amorphous SiO₂ with a surface OH density of 4.1 nm⁻², band of the O-H stretch of hydrogen-bonded OH bonded to Si (the higher in wavenumber of 2 such; one mode per cell) at the reacting site before the step O-H* + SiMe3(NEt2) → O-SiMe2(NEt2)* + CH4, supercell cross-section 1.5 nm²
functional: PBEsol
remark: such values missed their lab check in r2SCAN+rVV10; one small patch, and a learned potential made the glass
harmonic frequency: 3364 cm⁻¹